Relaxed structures from a DFT study of Si on As's site in Al2SbAs (P-4m2)

They can include metastable forms and reference structures, such as a clean host or a free molecule. Learned potentials proposed many of the starting structures, and made any amorphous part.

A periodic cell (Al24As11Sb12Si, charge -1), relaxed in r2SCAN+rVV10:
48
Lattice="-4.1789 -8.3578 -5.9181 4.1789 -8.3578 5.9181 -8.3578 4.1789 5.9181" pbc="T T T"
As -6.27 -6.273 -2.981
Si -2.089 -6.272 -2.96
As -2.087 -10.444 -2.947
Al -2.085 -12.533 -1.614
Al -6.257 -8.347 -1.599
Al -2.086 -8.314 -1.638
Al -6.26 -4.197 -1.603
Al -2.088 -4.23 -1.64
Sb -0.011 -12.557 -0.004
Sb -4.173 -12.535 0.001
Sb -8.354 -8.356 -0.002
Sb -4.164 -8.366 0.004
Sb -0.011 -8.371 0.006
Sb -8.344 -4.169 -0.008
Sb -4.164 -4.166 0.002
Sb -0.013 -4.16 0.004
Al 0.049 -14.631 1.628
Al 0.016 -10.462 1.588
Al -4.185 -10.445 1.603
Al -8.367 -6.258 1.591
Al -4.184 -6.264 1.584
Al 0.005 -6.265 1.573
Al -8.409 -2.091 1.625
Al -4.181 -2.089 1.603
Al 0.015 -2.078 1.594
As -2.083 -6.264 2.946
As -6.271 -2.084 2.945
As -6.273 -10.454 2.968
As -2.081 -10.458 2.954
As 2.089 -10.454 2.968
As -6.271 -6.263 2.957
As 2.086 -6.271 2.954
As -2.08 -2.084 2.958
Al -6.274 -12.549 4.329
Al -6.272 -8.353 4.323
Al -2.09 -8.357 4.302
Al 2.092 -8.365 4.305
Al -6.283 -4.166 4.316
Al -2.085 -4.177 4.312
Al -6.281 -0.009 4.322
Sb -4.166 -8.373 5.907
Sb 0 -8.358 5.913
Sb 4.166 -8.347 5.915
Sb -4.18 -4.181 5.912
Al -4.194 -6.28 7.504
Al -0.01 -6.27 7.516
Al -4.179 -2.091 7.513
As -2.103 -6.276 8.874

A periodic cell (Al24As11Sb12Si, charge +1), relaxed in r2SCAN+rVV10:
48
Lattice="-4.1789 -8.3578 -5.9181 4.1789 -8.3578 5.9181 -8.3578 4.1789 5.9181" pbc="T T T"
As -6.283 -6.278 -2.976
Al -2.1 -12.529 -1.604
Al -6.269 -8.354 -1.597
Al -2.098 -8.314 -1.586
Al -6.26 -4.204 -1.606
Al -2.092 -4.229 -1.583
Sb -8.352 -8.354 0.009
Sb -4.185 -8.362 0.006
Sb 0 -8.373 0
Sb -8.337 -4.163 -0.005
Sb -4.181 -4.173 0.004
Sb 0.001 -4.169 0.008
Al -4.19 -10.452 1.627
Al 0.006 -10.477 1.65
Al -8.351 -6.254 1.62
Al -4.184 -6.266 1.62
Al 0.012 -6.268 1.63
Al -4.178 -2.09 1.628
Al 0.005 -2.064 1.639
Al 0.035 -14.636 1.685
Al -8.378 -2.1 1.67
As -6.271 -10.454 2.984
As -2.093 -10.457 2.964
As 2.094 -10.473 2.979
As -6.268 -6.264 2.978
As -2.085 -6.272 2.957
As -10.439 -6.245 2.965
Si -10.438 -2.082 2.953
As -6.258 -2.087 2.975
As -2.087 -2.092 2.967
Al -6.262 -12.542 4.335
Al -6.255 -8.359 4.33
Al -2.089 -8.358 4.312
Al 2.075 -8.363 4.321
Al -6.26 -4.171 4.328
Al -2.089 -4.184 4.318
Al -6.265 -0.006 4.333
Sb -8.367 -8.371 5.895
Sb -4.163 -8.374 5.919
Sb -0.008 -8.366 5.915
Sb 4.163 -8.346 5.898
Sb -4.173 -4.192 5.927
Sb -0.004 -4.179 5.915
Al -4.179 -6.285 7.549
Al -0.017 -6.273 7.533
Al -4.166 -2.09 7.538
As -2.096 -6.275 8.899
As -6.26 -2.095 8.879

A periodic cell (Al24As11Sb12Si, atomic moments summing to 0.5 μB), relaxed in r2SCAN+rVV10:
48
Lattice="-4.1789 -8.3578 -5.9181 4.1789 -8.3578 5.9181 -8.3578 4.1789 5.9181" pbc="T T T"
As -2.085 -10.434 -2.954
As -6.277 -6.276 -2.985
Al -2.097 -12.533 -1.616
Al -6.261 -8.35 -1.603
Al -2.097 -8.311 -1.623
Al -6.258 -4.2 -1.61
Al -2.093 -4.225 -1.619
Sb -8.354 -8.354 -0.003
Sb -4.173 -8.364 0
Sb -0.01 -8.372 -0.009
Sb -8.34 -4.165 -0.014
Sb -4.171 -4.168 -0.003
Sb -0.007 -4.165 -0.004
Al 0.04 -14.633 1.649
Al 0.008 -10.468 1.612
Al -4.187 -10.448 1.607
Al -8.363 -6.255 1.596
Al -4.185 -6.264 1.594
Al 0.007 -6.266 1.596
Al -8.393 -2.093 1.636
Al -4.179 -2.089 1.608
Al 0.011 -2.073 1.612
As -2.085 -6.266 2.945
Si -10.442 -2.085 2.946
As -6.274 -10.453 2.966
As -2.089 -10.457 2.953
As 2.092 -10.461 2.962
As -6.273 -6.262 2.956
As -6.265 -2.084 2.95
As -2.083 -2.086 2.956
Al -6.265 -12.545 4.322
Al -6.262 -8.354 4.315
Al -2.087 -8.356 4.299
Al 2.082 -8.365 4.305
Al -6.273 -4.167 4.311
Al -2.087 -4.178 4.309
Al -6.272 -0.006 4.318
Sb -8.37 -8.373 5.892
Sb -4.164 -8.373 5.903
Sb -0.002 -8.362 5.908
Sb -4.179 -4.185 5.911
Sb 0 -4.179 5.913
Al -4.186 -6.282 7.514
Al -0.013 -6.273 7.518
Al -4.173 -2.09 7.515
As -2.101 -6.275 8.876
As -6.265 -2.094 8.866
Sb -4.192 -4.17 11.814

A periodic cell (Al48As23Sb24Si, atomic moments summing to 0.5 μB), relaxed in r2SCAN+rVV10:
96
Lattice="0 8.3578 11.8363 8.3578 -12.5367 0 8.3578 12.5367 0" pbc="T T T"
Sb 4.176 -4.169 0
Al 8.403 -10.449 1.634
Al 8.37 -6.294 1.589
Al 4.172 -2.068 1.593
Al 8.357 -2.093 1.592
Al 12.543 -2.089 1.593
Al 4.132 2.091 1.635
Al 8.358 2.093 1.602
Al 12.541 2.09 1.599
Al 4.172 6.244 1.592
Al 8.356 6.27 1.59
Al 12.543 6.264 1.587
Al 8.368 10.466 1.589
Si 2.086 2.094 2.95
As 6.268 2.088 2.94
As 10.449 2.087 2.95
As 14.627 2.089 2.942
As 10.449 6.26 2.948
As 6.274 -6.276 2.953
As 10.448 -6.267 2.962
As 6.266 -2.084 2.957
As 10.449 -2.083 2.953
As 6.266 6.262 2.956
As 10.445 10.447 2.962
As 6.275 10.453 2.957
Al 6.271 -4.183 4.312
Al 10.446 -4.179 4.313
Al 2.089 0.043 4.288
Al 6.252 0.01 4.321
Al 10.447 0.004 4.322
Al 14.637 0.011 4.321
Al 2.09 4.136 4.291
Al 6.253 4.166 4.318
Al 10.446 4.172 4.316
Al 14.64 4.167 4.319
Al 6.268 8.357 4.314
Al 10.447 8.353 4.308
Sb 8.356 -4.183 5.914
Sb 4.159 -0.003 5.917
Sb 8.349 -0.002 5.908
Sb 12.54 -0.003 5.911
Sb 0.011 4.191 5.912
Sb 4.163 4.193 5.913
Sb 8.352 4.18 5.902
Sb 12.537 4.176 5.901
Sb 4.176 8.352 5.912
Sb 8.359 8.363 5.911
Sb 12.532 8.358 5.907
Sb 8.372 12.53 5.911
Al 8.352 -6.273 7.522
Al 8.359 -2.09 7.514
Al 4.182 2.096 7.503
Al 8.359 2.088 7.508
Al 12.541 2.089 7.511
Al 4.19 6.262 7.523
Al 8.363 6.261 7.507
Al 12.536 6.259 7.504
Al 4.182 10.446 7.515
Al 12.544 10.448 7.514
Al 8.353 10.453 7.517
Al 8.357 14.631 7.498
As 6.268 -2.096 8.879
As 10.448 -2.091 8.875
As 6.267 2.094 8.868
As 10.448 2.085 8.871
As 2.091 6.275 8.874
As 6.283 6.268 8.877
As 10.449 6.267 8.874
As 14.614 6.268 8.874
As 6.269 10.442 8.882
As 10.448 10.443 8.873
As 6.273 14.631 8.869
As 10.446 14.628 8.866
Al 6.275 0.002 10.229
Al 10.445 -0.004 10.249
Al 2.094 4.181 10.233
Al 6.265 4.176 10.237
Al 10.447 4.172 10.238
Al 14.624 4.178 10.236
Al 6.259 8.352 10.241
Al 10.445 8.354 10.243
Al 14.633 8.351 10.24
Al 6.261 12.542 10.23
Al 10.446 12.539 10.233
Al 2.089 8.361 10.251
Sb 8.348 -4.157 11.824
Sb 8.344 -0.023 11.821
Sb 8.354 4.169 11.83
Sb 12.535 4.172 11.834
Sb 4.183 8.378 11.827
Sb 8.35 8.363 11.83
Sb 12.537 8.364 11.828
Sb 4.186 12.518 11.819
Sb 8.353 12.537 11.824
Sb 12.537 12.531 11.821
Sb 8.357 16.724 11.826

A periodic cell (Al48As23Sb24Si, charge -1), relaxed in r2SCAN+rVV10:
96
Lattice="0 8.3578 11.8363 8.3578 -12.5367 0 8.3578 12.5367 0" pbc="T T T"
Sb 4.178 -4.177 0.002
Sb 8.355 -4.181 0.004
Sb 12.536 -4.18 0.003
Sb 4.186 0.007 -0.001
Sb 8.355 0.002 0.002
Sb 12.536 0 0.002
Sb 8.355 8.36 0.002
Al 8.41 -10.448 1.626
Al 8.372 -6.28 1.59
Al 4.169 -2.082 1.593
Al 8.356 -2.088 1.596
Al 12.543 -2.089 1.597
Al 4.129 2.089 1.627
Al 8.356 2.09 1.603
Al 12.543 2.088 1.602
Al 4.17 6.258 1.591
Al 8.356 6.266 1.592
Al 12.544 6.264 1.591
Al 8.373 10.456 1.592
As 6.268 2.089 2.947
As 14.627 2.088 2.947
As 6.275 -6.274 2.959
As 10.448 -6.259 2.97
As 6.264 -2.086 2.962
As 10.448 -2.081 2.961
Si 2.089 2.09 2.961
As 10.449 2.087 2.956
As 6.265 6.263 2.96
As 10.448 6.257 2.956
As 10.448 10.437 2.974
As 6.276 10.451 2.962
Al 6.269 -4.181 4.319
Al 10.446 -4.176 4.316
Al 2.088 0.044 4.284
Al 6.253 0.011 4.326
Al 10.447 0.004 4.327
Al 14.64 0.011 4.327
Al 2.088 4.135 4.281
Al 6.253 4.167 4.324
Al 10.447 4.171 4.32
Al 14.64 4.167 4.323
Al 10.446 8.349 4.314
Al 6.268 8.356 4.32
Sb 8.357 -4.177 5.921
Sb 4.161 -0.014 5.925
Sb 8.35 0 5.918
Sb 12.54 -0.001 5.92
Sb 0.012 4.196 5.921
Sb 4.16 4.195 5.92
Sb 8.353 4.18 5.913
Sb 12.538 4.18 5.913
Sb 4.176 8.358 5.918
Sb 8.358 8.357 5.919
Sb 12.533 8.355 5.916
Sb 8.371 12.523 5.925
Al 8.355 -6.27 7.517
Al 8.362 -2.089 7.515
Al 4.178 2.093 7.492
Al 8.36 2.092 7.51
Al 12.541 2.091 7.511
Al 4.187 6.266 7.516
Al 8.362 6.265 7.509
Al 12.539 6.266 7.508
Al 4.181 10.445 7.514
Al 8.353 10.448 7.516
Al 12.547 10.446 7.515
Al 8.363 14.63 7.493
As 6.273 -2.094 8.884
As 10.449 -2.089 8.882
As 6.263 2.094 8.867
As 10.449 2.089 8.877
As 2.091 6.271 8.88
As 6.278 6.266 8.879
As 10.449 6.266 8.878
As 14.619 6.267 8.879
As 6.267 10.442 8.884
As 10.449 10.444 8.878
As 6.276 14.63 8.869
As 10.449 14.626 8.873
Al 6.273 0.007 10.233
Al 2.089 4.177 10.239
Al 6.268 4.175 10.239
Al 10.447 4.176 10.243
Al 14.625 4.176 10.239
Al 6.263 8.35 10.242
Al 10.447 8.356 10.243
Al 14.63 8.351 10.242
Al 6.262 12.543 10.234
Al 10.446 12.538 10.239
Al 10.446 0.001 10.252
Al 2.088 8.356 10.253
Sb 8.344 -0.01 11.832
Sb 16.704 8.366 11.835
Sb 4.187 12.526 11.833
Sb 8.352 12.534 11.835
Sb 12.537 12.532 11.833

A periodic cell (Al24As11Sb12Si, charge +1), relaxed in HSE06:
48
Lattice="-4.1789 -8.3578 -5.9181 4.1789 -8.3578 5.9181 -8.3578 4.1789 5.9181" pbc="T T T"
As -6.288 -6.277 -2.969
Al -2.11 -12.534 -1.594
Al -6.27 -8.354 -1.589
Al -2.106 -8.32 -1.577
Al -6.261 -4.202 -1.595
Al -2.097 -4.22 -1.566
Sb -8.352 -8.353 0.015
Sb -4.189 -8.362 0.007
Sb -8.339 -4.167 0
Sb -4.185 -4.176 0.009
Al -4.187 -10.455 1.616
Al -8.35 -6.256 1.615
Al -4.184 -6.267 1.612
Al 0.007 -6.267 1.634
Al -4.178 -2.089 1.618
Al 0.001 -2.067 1.645
Al 0.027 -14.639 1.686
Al 0 -10.473 1.653
Al -8.371 -2.099 1.66
Si -10.434 -2.076 2.947
As -6.269 -10.454 2.978
As -2.098 -10.457 2.968
As 2.097 -10.47 2.972
As -6.267 -6.266 2.976
As -2.09 -6.272 2.962
As -10.438 -6.248 2.968
As -6.254 -2.086 2.977
As -2.092 -2.091 2.971
Al -6.251 -12.54 4.332
Al -6.247 -8.362 4.327
Al -2.086 -8.358 4.317
Al 2.069 -8.363 4.329
Al -6.252 -4.174 4.328
Al -2.091 -4.183 4.323
Al -6.255 -0.004 4.334
Sb -8.364 -8.363 5.886
Sb -4.162 -8.372 5.919
Sb -0.01 -8.366 5.917
Sb -8.356 -4.189 5.906
Sb -4.172 -4.191 5.929
Sb -0.01 -4.179 5.916
Sb -8.35 0.007 5.921
Al -4.174 -6.283 7.539
Al -0.015 -6.274 7.524
Al -4.166 -2.09 7.529
As -2.093 -6.274 8.897
As -6.259 -2.096 8.876
Sb -4.188 -4.175 11.807

A periodic cell (Al24As11Sb12Si, net moment 1 μB), relaxed in HSE06:
48
Lattice="-4.1789 -8.3578 -5.9181 4.1789 -8.3578 5.9181 -8.3578 4.1789 5.9181" pbc="T T T"
As -6.283 -6.275 -2.977
Al -2.107 -12.533 -1.608
Al -6.266 -8.35 -1.594
Al -2.108 -8.317 -1.61
Al -6.261 -4.199 -1.6
Al -2.099 -4.222 -1.602
Sb -8.356 -8.354 0.001
Sb -4.182 -8.362 0.007
Sb -8.342 -4.17 -0.011
Sb -4.178 -4.169 0.004
Al -4.186 -10.451 1.594
Al 0.002 -10.465 1.62
Al -8.358 -6.257 1.585
Al -4.184 -6.263 1.585
Al 0.004 -6.267 1.602
Al -8.386 -2.095 1.62
Al -4.181 -2.088 1.598
Al 0.004 -2.072 1.616
Al 0.035 -14.636 1.656
Si -10.434 -2.082 2.942
As -6.272 -10.453 2.959
As -2.094 -10.456 2.958
As -10.44 -6.256 2.958
As -6.27 -6.265 2.956
As -2.09 -6.269 2.95
As -6.263 -2.085 2.951
As -2.09 -2.086 2.961
Al -6.254 -12.542 4.32
Al -6.25 -8.358 4.313
Al -2.087 -8.357 4.31
Al 2.073 -8.364 4.31
Al -6.258 -4.17 4.311
Al -2.091 -4.179 4.314
Al -6.261 -0.005 4.317
Sb -8.362 -8.366 5.884
Sb -4.165 -8.369 5.908
Sb -0.006 -8.362 5.912
Sb -8.36 -4.189 5.897
Sb -4.176 -4.184 5.916
Sb -0.008 -4.181 5.914
Sb -8.355 0.01 5.91
Al -4.182 -6.28 7.503
Al -0.012 -6.273 7.507
Al -4.172 -2.089 7.502
As -6.263 -6.283 8.877
As -2.098 -6.272 8.875
As -6.262 -2.093 8.865
Sb -4.189 -4.172 11.804

A periodic cell (Al24As11Sb12Si, charge -1), relaxed in HSE06:
48
Lattice="-4.1789 -8.3578 -5.9181 4.1789 -8.3578 5.9181 -8.3578 4.1789 5.9181" pbc="T T T"
As -6.271 -6.273 -2.981
Si -2.09 -6.272 -2.959
As -2.088 -10.444 -2.946
Al -2.084 -12.533 -1.604
Al -6.257 -8.347 -1.589
Al -2.085 -8.313 -1.628
Al -6.26 -4.197 -1.593
Al -2.088 -4.23 -1.63
Sb -0.011 -12.556 -0.005
Sb -4.172 -12.535 -0.001
Sb -8.356 -8.356 -0.002
Sb -4.164 -8.367 0.003
Sb -0.01 -8.372 0.006
Sb -8.344 -4.169 -0.008
Sb -4.163 -4.166 0.001
Sb -0.012 -4.16 0.002
Al 0.048 -14.631 1.618
Al 0.015 -10.462 1.578
Al -4.184 -10.445 1.593
Al -8.367 -6.258 1.583
Al -4.183 -6.264 1.573
Al 0.004 -6.264 1.563
Al -8.41 -2.091 1.616
Al -4.18 -2.09 1.593
Al 0.015 -2.079 1.585
As -2.084 -6.264 2.946
As -6.27 -2.085 2.945
As -6.272 -10.455 2.968
As -2.081 -10.458 2.956
As 2.088 -10.454 2.969
As -6.27 -6.262 2.957
As 2.085 -6.271 2.954
As -2.08 -2.083 2.96
Al -6.273 -12.548 4.339
Al -6.273 -8.353 4.331
Al -2.091 -8.356 4.312
Al 2.093 -8.365 4.315
Al -6.282 -4.166 4.326
Al -2.085 -4.177 4.322
Al -6.281 -0.009 4.331
Sb -4.169 -8.372 5.907
Sb 0 -8.358 5.912
Sb 4.166 -8.347 5.915
Sb -4.18 -4.182 5.913
Al -4.194 -6.28 7.496
Al -0.01 -6.27 7.505
Al -4.18 -2.09 7.503
As -2.101 -6.275 8.874

A periodic cell (Al24As11Sb12Si, charge +1), relaxed in DD-RSH-CAM:
48
Lattice="-4.1789 -8.3578 -5.9181 4.1789 -8.3578 5.9181 -8.3578 4.1789 5.9181" pbc="T T T"
As -6.287 -6.277 -2.97
As -2.081 -10.427 -2.948
Al -2.107 -12.534 -1.596
Al -6.27 -8.354 -1.591
Al -2.104 -8.32 -1.581
Al -6.261 -4.203 -1.598
Al -2.095 -4.22 -1.57
Sb -8.352 -8.353 0.014
Sb -4.187 -8.362 0.006
Sb -8.338 -4.166 -0.001
Sb -4.184 -4.175 0.007
Al -4.188 -10.454 1.619
Al -8.351 -6.255 1.618
Al -4.185 -6.267 1.613
Al 0.008 -6.268 1.632
Al -4.178 -2.089 1.62
Al 0.002 -2.067 1.645
Al 0.028 -14.638 1.685
Al 0.001 -10.473 1.652
Al -8.372 -2.099 1.664
Si -10.435 -2.077 2.949
As -6.27 -10.454 2.979
As -2.097 -10.457 2.967
As 2.096 -10.469 2.973
As -6.267 -6.266 2.977
As -2.089 -6.272 2.961
As -6.255 -2.086 2.978
As -2.091 -2.091 2.971
Al -6.253 -12.54 4.333
Al -6.249 -8.361 4.327
Al -2.086 -8.358 4.315
Al 2.071 -8.363 4.327
Al -6.255 -4.173 4.328
Al -2.091 -4.183 4.321
Al -6.257 -0.004 4.334
Sb -8.365 -8.364 5.887
Sb -4.162 -8.372 5.918
Sb -0.01 -8.366 5.916
Sb -8.358 -4.19 5.907
Sb -4.172 -4.191 5.928
Sb -0.008 -4.179 5.915
Sb -8.351 0.007 5.922
Al -4.175 -6.284 7.542
Al -0.015 -6.274 7.526
Al -4.167 -2.09 7.532
As -2.093 -6.274 8.897
As -6.259 -2.096 8.877
Sb -4.189 -4.174 11.809

A periodic cell (Al24As11Sb12Si, net moment 1 μB), relaxed in DD-RSH-CAM:
48
Lattice="-4.1789 -8.3578 -5.9181 4.1789 -8.3578 5.9181 -8.3578 4.1789 5.9181" pbc="T T T"
As -6.282 -6.275 -2.978
Al -2.105 -12.534 -1.61
Al -6.265 -8.35 -1.596
Al -2.105 -8.317 -1.613
Al -6.261 -4.199 -1.603
Al -2.097 -4.222 -1.606
Sb -8.356 -8.353 0
Sb -4.18 -8.362 0.005
Sb -8.341 -4.169 -0.011
Sb -4.177 -4.168 0.002
Al -4.186 -10.451 1.596
Al 0.003 -10.466 1.618
Al -8.358 -6.256 1.588
Al -4.184 -6.263 1.586
Al 0.004 -6.267 1.6
Al -8.387 -2.094 1.624
Al -4.18 -2.088 1.599
Al 0.005 -2.072 1.615
Al 0.035 -14.635 1.655
As -2.089 -6.268 2.95
Si -10.436 -2.082 2.943
As -6.272 -10.454 2.96
As -2.093 -10.456 2.957
As -10.441 -6.257 2.959
As -6.27 -6.265 2.956
As -6.263 -2.085 2.952
As -2.089 -2.086 2.96
Al -6.256 -12.542 4.32
Al -6.253 -8.357 4.313
Al -2.087 -8.356 4.308
Al 2.075 -8.363 4.309
Al -6.261 -4.17 4.311
Al -2.09 -4.179 4.313
Al -6.263 -0.005 4.317
Sb -8.364 -8.367 5.885
Sb -4.165 -8.37 5.907
Sb -0.005 -8.362 5.911
Sb -8.361 -4.19 5.899
Sb -4.176 -4.184 5.915
Sb -0.007 -4.181 5.913
Sb -8.357 0.011 5.91
Al -4.183 -6.28 7.506
Al -0.013 -6.273 7.509
Al -4.173 -2.089 7.505
As -6.264 -6.282 8.878
As -2.098 -6.273 8.875
As -6.263 -2.093 8.865
Sb -4.19 -4.172 11.806

A periodic cell (Al24As11Sb12Si, charge -1), relaxed in DD-RSH-CAM:
48
Lattice="-4.1789 -8.3578 -5.9181 4.1789 -8.3578 5.9181 -8.3578 4.1789 5.9181" pbc="T T T"
As -6.271 -6.274 -2.981
Si -2.09 -6.272 -2.959
As -2.088 -10.444 -2.946
Al -2.084 -12.533 -1.606
Al -6.257 -8.347 -1.59
Al -2.085 -8.313 -1.63
Al -6.26 -4.197 -1.595
Al -2.088 -4.23 -1.632
Sb -0.011 -12.556 -0.005
Sb -4.172 -12.535 -0.001
Sb -8.356 -8.356 -0.002
Sb -4.164 -8.366 0.003
Sb -0.011 -8.372 0.006
Sb -8.344 -4.169 -0.008
Sb -4.163 -4.166 0.001
Sb -0.012 -4.16 0.002
Al 0.048 -14.631 1.619
Al 0.015 -10.462 1.58
Al -4.184 -10.445 1.595
Al -8.367 -6.258 1.584
Al -4.184 -6.264 1.574
Al 0.004 -6.264 1.565
Al -8.41 -2.091 1.618
Al -4.18 -2.09 1.595
Al 0.015 -2.079 1.586
As -2.084 -6.264 2.946
As -6.27 -2.085 2.945
As -6.272 -10.455 2.968
As -2.081 -10.458 2.956
As 2.088 -10.454 2.969
As -6.27 -6.263 2.957
As 2.085 -6.271 2.954
As -2.08 -2.083 2.96
Al -6.273 -12.549 4.337
Al -6.273 -8.353 4.33
Al -2.09 -8.356 4.311
Al 2.093 -8.365 4.313
Al -6.282 -4.166 4.324
Al -2.085 -4.177 4.32
Al -6.281 -0.009 4.329
Sb -4.169 -8.372 5.907
Sb 0.001 -8.358 5.912
Sb 4.167 -8.347 5.915
Sb -4.18 -4.182 5.913
Al -4.194 -6.28 7.498
Al -0.01 -6.27 7.507
Al -4.18 -2.09 7.505
As -2.101 -6.275 8.874
